Computed values

1. tetragonal Cu2 Ge2 Pr1 (I4/mmm): SevenNet-l3i5 (machine-learned potential) formation energy -0.55 eV/atom